{"formula": "BaSrRuO4", "sg": "I4mm", "case": "(100) surface, 9.7 Å film", "xc": "DFT-PBEsol", "electronic density of states near the Fermi level (within about 0.2 eV) [states/eV per atom]": 0.687}
{"formula": "hexagonal Y4As2S3", "sg": "P-6m2, #187", "case": "Sr at the Y position (10-fold site), 1 in 12", "xc": "DFT-PBEsol", "unit-cell parameter a [Å]": 8.277, "unit-cell parameter c [Å]": 3.807, "average distance from the dopant site to its 2 nearest neighbors [Å]": 2.800, "lattice volume change on a per-atom basis [%]": 1.594}